First-principles data

[TASK] B_C–H complex near the interface between SiO₂ and the polar faces of 4H-SiC, 1.3 Å inside 4H-SiC from interface 1, SiO₂/4H-SiC on the (0001) Si face (remark: one site in one model; one charge is only metastable; its depth differs with its charge; the same calculation in HSE06 missed its lab check): +1/0 CTL referenced to the 4H-SiC VBM = -0.18 eV